{"formula": "C (carbon)", "sg": "No. 227", "case": "Au on a lattice site (Au_C), charge +2, spin 1/2, about C3v symmetry, nucleus: C with 4 C at 1.52 to 1.54 Å, 3.64 Å from the atom with the most spin, mean of 3 alike", "xc": "HSE06", "A_iso(¹³C) [MHz]": 7.58, "anisotropic ¹³C HFC A_aniso (A∥ = A_iso + 2A_aniso) [MHz]": 1.55, "site spin magnetisation (Voronoi-cell integration) [electrons]": 0.010, "s-orbital spin population in the atom's PAW sphere [electrons]": 0.001, "spin-up minus spin-down p occupation in the atom's PAW sphere [electrons]": 0.006}
{"formula": "4H-SiC", "sg": "P63mc", "case": "Mg on Si's site next to Ti on Si's site, 4H polytype, charge -1, spin 1/2, on the quasi-cubic site of Si and the quasi-cubic site of Si, about C1 symmetry, nucleus: C with 4 Si at 1.88 to 1.90 Å, 2.86 Å from the atom with the most spin", "xc": "DD-PBE0 on HSE06 geometries", "A_iso(¹³C) [MHz]": 13.4, "anisotropic ¹³C HFC A_aniso (A∥ = A_iso + 2A_aniso) [MHz]": 7.19, "site spin magnetisation (Voronoi-cell integration) [electrons]": 0.064}